First-principles data

Compound; Symmetry; Theory; Electrons per atom (filled shells, S 3p); Band centre from the valence band top (filled shells, S 3p) [eV]
monoclinic Ce2LaLi3S6; C2/m, no. 12; r²SCAN; 4.8; -3.24